Calculated properties

Q: What does HSE06 give for a Ga dangling bond (backed by three As) with Si in place of the Ga near the interface of Al2O3 on In0.5Ga0.5As(110) (1.1 Å into the In0.5Ga0.5As from interface 1, the upper (110) face of In0.5Ga0.5As against Al2O3) (remark: one site in one model; shallow levels aren't counted)?
A: The stable charge state at the VBM of In0.5Ga0.5As is 1 e and the stable charge state at the CBM of In0.5Ga0.5As is 0.00 e.